HSE06+D3(BJ) gives BiSbS2Te in P2/m (remark: doubtful) a hole mass (harmonic mean over directions) of 0.403 m_e.
TASK gives Na2LiInBr6 in R3 (remark: doubtful) a hole mass (harmonic mean over directions) of 3.734 m_e.
DFT-r2SCAN predicts that monoclinic Cu2InAlO4 in C2/m, #12 (remark: doubtful) has a hole mass (harmonic mean over directions) of 3.235 m_e.
DFT-PBEsol predicts that monoclinic K2SnSeTe in P21/m, #11 has a hole mass (harmonic mean over directions) of 0.384 m_e, a shear modulus (Hill average) of 7.05 GPa, a Young's modulus (Hill average) of 18.30 GPa, a highest zone-centre vibration of the computed cell of 216.7 cm⁻¹, a Poisson's ratio (Hill average) of 0.298 and a longitudinal speed of sound in a polycrystal of 2.644 km/s.
DFT-PBEsol gives monoclinic NaLa2AgTe4 in P2/m, #10 (remark: doubtful) a hole mass (harmonic mean over directions) of 0.512 m_e.
vdW-DF-cx predicts that Bi3InSe3Te3 in R3m has a hole mass (harmonic mean over directions) of 0.558 m_e.
DFT-PBEsol gives rhombohedral SrCdO2 in R-3m, #166 (remark: doubtful) a hole mass (harmonic mean over directions) of 0.978 m_e.
DFT (LDA) predicts that rhombohedral ScMg3AlO6 in R3m, #160 has a hole mass (harmonic mean over directions) of 1.250 m_e.
HSE06+D3(BJ) gives triclinic Tl3Ga3SeS2Te3 in P1, #1 a hole mass (harmonic mean over directions) of 0.204 m_e.
DFT-r2SCAN predicts that trigonal MgBe5S2Te4 in P3m1, #156 has a hole mass (harmonic mean over directions) of 0.449 m_e.
DFT (LDA) gives triclinic MgGa2SeSTe2 in P1, #1 a hole mass (harmonic mean over directions) of 0.256 m_e and an energy of mixing from MgGa2S2Te2 and MgGa2Se2Te2 in the C2 structure of 0.665 meV/atom.
rSCAN gives hexagonal RbKNaAs in P63mc, #186 a hole mass (harmonic mean over directions) of 0.937 m_e.
r2SCAN+rVV10 gives trigonal CdTiWO6 in P312, #149 a hole mass (harmonic mean over directions) of 0.982 m_e.
DFT-PBEsol predicts that monoclinic AgAl2S3I in Cm, #8 (remark: doubtful) has a hole mass (harmonic mean over directions) of 1.032 m_e.
r2SCAN+rVV10 predicts that trigonal TlSnGaF6 in P3, #143 has a hole mass (harmonic mean over directions) of 2.150 m_e.
r2SCAN+D3(BJ) gives monoclinic K2NaLiCu4Se4 in C2/m, #12 a hole mass (harmonic mean over directions) of 0.232 m_e.
DFT-PBEsol predicts that orthorhombic Ba2SnF6 in Immm, #71 has a hole mass (harmonic mean over directions) of 2.625 m_e, a shear modulus (Hill average) of 23.29 GPa, a Young's modulus (Hill average) of 62.60 GPa, a Poisson's ratio (Hill average) of 0.344 and a longitudinal speed of sound in a polycrystal of 4.362 km/s.
SCAN+rVV10 gives rhombohedral Ca2BiSbO6 in R-3, #148 a hole mass (harmonic mean over directions) of 1.719 m_e.
DFT-PBEsol gives BaPtWO6 in P312 a hole mass (harmonic mean over directions) of 1.371 m_e, a shear modulus (Hill average) of 33.59 GPa, a Young's modulus (Hill average) of 90.34 GPa, an elastic constant C11 of 180.3 GPa and an elastic constant C12 of 105.8 GPa.
DFT (LDA) predicts that orthorhombic strontium yttrium oxide in Cmcm, #63 (remark: doubtful) has a hole mass (harmonic mean over directions) of 1.388 m_e.
DFT (LDA) gives orthorhombic K2SnBrI3 in Immm, #71 a hole mass (harmonic mean over directions) of 0.086 m_e.
r2SCAN-L gives tetragonal Cs2NaAsBr2Cl4 in I4/mmm, #139 a hole mass (harmonic mean over directions) of 2.705 m_e.
DFT-PBEsol gives SnGe2S6 in Fdd2 a hole mass (harmonic mean over directions) of 1.794 m_e, a shear modulus (Hill average) of 5.69 GPa, a Young's modulus (Hill average) of 13.97 GPa, a Poisson's ratio (Hill average) of 0.228 and a longitudinal speed of sound in a polycrystal of 2.348 km/s.
TASK gives Ag2ZnGeSe2S2 in C2 a hole mass (harmonic mean over directions) of 0.463 m_e.